amorphous Si4O5N2, one triplet O2 molecule, at one cell's bottleneck, in a ring of 7 Si, 3 N and 4 O atoms, centred 2.1 Å from the nearest atom of the undisturbed glass, closest contact O to O 2.40 Å / r²SCAN+rVV10 (remark: not checked against measurements; a learned potential made the glass; the search can miss sites where the gas takes an electron or reacts) / energy barrier for permeation from the gas phase to the highest saddle point on the most favourable path through the glass 1.66 eV / diffusion barrier (highest point on the lowest-barrier path through the glass, relative to the lowest-energy site) 1.88 eV / zero-point energy correction to the permeation barrier 0.06 eV
Ru(0001) with 4.0 Cl/nm² on the terrace, etch step *RuO2Cl + *Cl → RuO2Cl2(g) (the Ru is an adatom, and takes Cl from the terrace), 1.01 nm² cell / rev-vdW-DF2//r²SCAN+rVV10 (remark: not checked against measurements; a higher saddle may lie on the way) / ΔE‡ 0.53 eV / ETS − E_products(ads) 0.25 eV / overall activation energy with desorption included, taken as the largest climb from any state to a later one 5.47 eV
bilayer PtSe2 (antiparallel, AbC AcB stacking), at -2% biaxial strain, sites lettered from the bottom, anions in capitals / rev-vdW-DF2 (remark: not checked against measurements) / E_VBM − E_vac (top side) -5.266 eV / CBM vs. vacuum (top surface) -4.665 eV
(101) surface of α-cristobalite SiO2 with a single-silanol density of 4.9 nm⁻², N atom (in C10H24MoN3; bonded to C and Mo; accepting an H bond from O; one of 2 alike) of the adsorbed product of the step O-H* + Mo(NtBu)2(NMe2)2 → O-Mo(NtBu)2(NMe2)* + HNMe2, coverage 0.61 per nm² / r²SCAN on r²SCAN+rVV10 geometries (remark: the product may have lower forms) / ground-state q_Bader(N) -1.14 e / Bader charge on core-ionised N, counting the hole's positive charge -1.08 e / adsorbate's uptake of Bader electrons in response to core ionisation (overstates the charge transfer) 0.18
Mo3Al8 (space group C2/m), randomly distributed Al vacancies, 6.1 per 100 lattice sites, or 8% of the Al sites / r²SCAN on PBEsol geometries / N(EF) 0.28 states/(eV atom)
the aqueous equilibrium [B(HO2)(OH)3]⁻ ⇌ [B(O2)(OH)3]²⁻ + H⁺, ligand, in any protonation state: peroxide / LC-ωPBE-D3(BJ)/SMD//B3LYP-D4 with no outer waters and a literature proton hydration energy (remark: the same calculation in ωB97M-V/SMD missed its lab check; the method's mean absolute error on like measurements is 4.1 log units) / ionisation constant pKa at 25 °C 25.4
Ti(CH3NCH2)* on Si-terminated TiSi2(021) (C49 phase, cell with a < c < b) / r²SCAN+rVV10//rev-vdW-DF2 (remark: the same calculation in rev-vdW-DF2 missed its lab check) / formation energy ΔEf with respect to solid titanium and gaseous CH4, NH3 and H2 0.65 eV
isolated system of one neutral nitrogen atom and one neutral barium atom, lowest electronic state found, positive if the Ba end is positive / scalar-relativistic r²SCAN / electric dipole moment μ(r = 1.1 Å) 2.86 D / electric dipole moment μ(r = 1.2 Å) 2.90 D / electric dipole moment μ(r = 1.3 Å) 3.33 D / electric dipole moment μ(r = 1.4 Å) 3.85 D / electric dipole moment μ(r = 1.5 Å) 4.38 D / electric dipole moment μ(r = 1.6 Å) 4.95 D
La6Ge3I5 (space group C2/m), r2SCAN structure, axes b < c < a / LAK + Boltzmann transport with a constant relaxation time (remark: the same calculation in r2SCAN missed its lab check on Hall coefficients for a constant mean free path; without dispersion, so weakly bound layers or chains may lie too far apart; so anisotropic that a polycrystal's value can lie far from the mean) / ordinary Hall effect (OHE) coefficient averaged over orientations at 295 K (weak field, negative for electrons) -24.5 ×10⁻¹⁰ m³/C
the second transition state in the aqueous cleavage of the Si-H bond of Si(SiH3)(NH2)(OH)-H (a cluster model of silicon with nitrogen) by OH⁻, 3 further explicit waters, etchant at 1 mol/L, associative path; at this point: Si-H breaks and 2 H transfers / B3LYP-D4/C-PCM / interatomic distance r(Si-H) for the bond to the departing group 2.369 angstrom / unsigned wavenumber of the imaginary mode 481 cm-1
gas-phase reaction e + Co(SiH3) → SiH3⁺ + Co + 2e / r²SCAN-D4//ωB97X-D3(BJ) (remark: not checked against measurements) / 0 K thermochemical threshold energy 10.75 eV
polar orthorhombic (Pca21) HfO2 with Al on 6.25% of the cation sites and F on 3.12% of the anion sites, stress-free, one quasi-random Hf30Al2O62F2 cell, lowest unconstrained path found for polarization reversal in 32 formula units / r2SCAN meta-GGA (remark: not checked against measurements) / polarization reversal barrier 60.8 meV per formula unit